DFT results

Calculations on BCu2GaTe4 [I-4, no. 82] (ε_[100] = +1%, uniaxial) with DFT-PBEsol (remark: doubtful) yield an average electronic part of the relative permittivity of 13.20 and a zero-frequency electronic refractive index (directional average) of 3.633.
With DFT-PBEsol, we obtain for BaLiBSe3 [C2/m] (at 6 GPa) a theoretical band-gap energy of 0.76 eV.
Calculations on lithium aluminum disulfide [R-3m, no. 166] with DFT-r2SCAN yield a softest optical mode frequency at q = 0 (negative if unstable) of -155.0 1/cm, an average electronic part of the relative permittivity of 4.540, a zero-frequency electronic refractive index (directional average) of 2.131 and a birefringence Δn (ne − no) of -0.275.
Calculations on MgPdScSn [F-43m, no. 216] with DFT-PBEsol (remark: without LO-TO splitting) yield a top zone-centre optical mode of 238 1/cm.